Computed values

ScAsS (space group Pnma) by r2SCAN → heat of formation -1.5 eV per atom
Fe12BP5 (space group P-62m) by r2SCAN → heat of formation -0.3 eV per atom